{"formula": "CNb2Sb", "sg": "R-3m, No. 166", "xc": "DFT (PBEsol)", "elastic constant C13 [GPa]": 144.0, "elastic constant C33 [GPa]": 260.0, "elastic constant C44 [GPa]": 38.48, "Drude plasma energy (mean over directions) [eV]": 5.175, "Drude plasma energy (in the basal plane) [eV]": 5.269, "Drude plasma energy (along c) [eV]": 4.982}
{"formula": "MoReS6Ti", "sg": "Cm, No. 8", "case": "at p = 4.5 GPa", "xc": "BEEF-vdW", "volume [Å³/atom]": 17}
{"formula": "CrMo2Ti", "sg": "P4/mmm, No. 123", "xc": "DFT (r2SCAN)", "density [g/cm³]": 8.302, "mean distance to the nearest neighbour [Å]": 2.640, "lattice constant a [Å]": 3.056, "lattice constant c [Å]": 6.249, "mean distance from the Mo site to its 13 nearest neighbours [Å]": 2.808}
{"formula": "Al4Nb2Y", "sg": "I4/mmm, No. 139", "xc": "DFT (PBEsol)", "phonon-limited resistivity at 300 K [μΩ cm]": 32}